DFT results

4H-silicon carbide, B at the C position next to Cl at the C position, 4H polytype, charge state +2, first C site: 4 Si neighbours at 1.88–1.90 Å, second C site: 4 Si neighbours at 1.89 Å
functional: DFT-r2SCAN
remark: such values missed their lab check; the frozen core may make Si's shifts 10 to 20% too large
initial-state Si 2p binding-energy shift from the perfect crystal (one atom 1.4 Å from the defect's centre): 0.82 eV
initial-state Si 2p binding-energy shift from the perfect crystal (mean over 2 atoms 2.5 Å from the defect's centre): 0.05 eV
initial-state Si 2p binding-energy shift from the perfect crystal (mean over 2 atoms 2.7 Å from the defect's centre): 1.65 eV
initial-state Si 2p binding-energy shift from the perfect crystal (one atom 3.3 Å from the defect's centre): 0.08 eV
initial-state Si 2p binding-energy shift from the perfect crystal (one atom 3.7 Å from the defect's centre): 1.64 eV
initial-state Si 2p binding-energy shift from the perfect crystal (one atom 4.5 Å from the defect's centre): 0.44 eV